Computed values

r2SCAN meta-GGA run on monoclinic InPdSr4 in C2/c, no. 15 finished: nearest neighbours (Sr–Pd) = 3.19 Å, nearest neighbours (Sr–In) = 3.45 Å
r²SCAN shifted to the HSE06 gap run on Pb2YSbO6 in C2/c finished: onset of direct absorption at 1 per μm = 3.99 eV, calculated onset above band gap = 0.04 eV, onset of direct absorption at 10 per μm = 4.53 eV, direct absorption at 589 nm = 0.00 per μm, efficiency of an ideal solar cell 0.5 μm thick by direct absorption = 0.0 %